First-principles data

cubic LaY6Te8 in Fm-3m by r²SCAN+rVV10 → N_5d(EF) of La in states/(eV·La atom) 0.88, N_4f(EF) of La in states/(eV·La atom) 0.079, N_4d(EF) of Y in states/(eV·Y atom) 0.64, N_5s(EF) of Te in states/(eV·Te atom) 0.004, N_5p(EF) of Te in states/(eV·Te atom) 0.067
orthorhombic Sc2CuIn3 in Pmm2 by r2SCAN meta-GGA → N_3d(EF) of Sc in states/(eV·Sc atom) 1.09, N_3d(EF) of Cu in states/(eV·Cu atom) 0.11, N_5s(EF) of In in states/(eV·In atom) 0.021, N_5p(EF) of In in states/(eV·In atom) 0.24
Ca2Au6Zn3 in R-3c by r2SCAN meta-GGA → N_3d(EF) of Ca in states/(eV·Ca atom) 0.30, N_5d(EF) of Au in states/(eV·Au atom) 0.051, N_3d(EF) of Zn in states/(eV·Zn atom) 0.007
monoclinic PdCuAg in C2/m by r2SCAN meta-GGA → N_4d(EF) of Pd in states/(eV·Pd atom) 0.27, N_3d(EF) of Cu in states/(eV·Cu atom) 0.11, N_4d(EF) of Ag in states/(eV·Ag atom) 0.050
rhombohedral Ti2InC in R3m by r2SCAN meta-GGA → N_3d(EF) of Ti in states/(eV·Ti atom) 0.47, N_5s(EF) of In in states/(eV·In atom) 0.033, N_5p(EF) of In in states/(eV·In atom) 0.10, N_2p(EF) of C in states/(eV·C atom) 0.022
rhombohedral Sr3Y3MgSe8 in R-3m by r²SCAN+rVV10 → N_4d(EF) of Sr in states/(eV·Sr atom) 0.32, N_4d(EF) of Y in states/(eV·Y atom) 0.64, N_4p(EF) of Se in states/(eV·Se atom) 0.024
rhombohedral CaNi5In in R-3m by r2SCAN meta-GGA → N_3d(EF) of Ca in states/(eV·Ca atom) 0.15, N_3d(EF) of Ni in states/(eV·Ni atom) 0.69, N_5s(EF) of In in states/(eV·In atom) 0.068, N_5p(EF) of In in states/(eV·In atom) 0.28
orthorhombic NiSn4 in Fddd by r2SCAN meta-GGA → N_3d(EF) of Ni in states/(eV·Ni atom) 0.48, N_5s(EF) of Sn in states/(eV·Sn atom) 0.088, N_5p(EF) of Sn in states/(eV·Sn atom) 0.31